DFT results

formula	symmetry	case	method	remark	result
B4N3P	Amm2, No. 38	neutral V_{P}, 64-atom cell, from the pure elements	DFT (LDA)	doubtful: it includes the strain energy of another functional's geometry	defect formation energy 1.70 eV
TaNbN2	Imm2, No. 44	-	SevenNet-l3i5 (machine-learned potential)	without LO-TO splitting	highest-frequency Γ mode without LO–TO splitting 484 cm-1
ScTl2BiS4	P2/m	Se substituting for S (6-fold site), 1 in 16	GW (G0W0 from r2SCAN)	-	calculated largest spacing between adjacent energy levels near the Fermi level 1.089 eV; calculated HOMO-LUMO gap 1.089 eV
MgLa2Pt2Al3(010) surface	Cm, No. 8	10.8 Å film	MS0	-	work function φ 3.75 eV
Sr2Ag2SeTeF2	P4mm	K substituting for Sr (site 1 of 2), 1 in 8	HLE17	-	calculated largest spacing between adjacent energy levels near the Fermi level 2.044 eV; calculated HOMO-LUMO gap 0.000 eV
La3SbO3	P-1, No. 2	-	mTASK	-	calculated largest spacing between adjacent energy levels near the Fermi level 1.673 eV; calculated HOMO-LUMO gap 1.673 eV
D022 niobium trialuminide	-	W_{Al} (site 2 of 2), 1 in 27	hybrid DFT (HSE06)	-	DOS near EF (about ±0.4 eV) 0.254 states/eV per atom
Ti2Cu3Al	Cmmm	(010) surface, 19.0 Å film	DFT (r2SCAN)	-	DOS near EF (about ±0.2 eV) 0.595 states/eV per atom; spin polarization P close to the Fermi level 17.38 %; maximum local spin moment 0.685 μ_B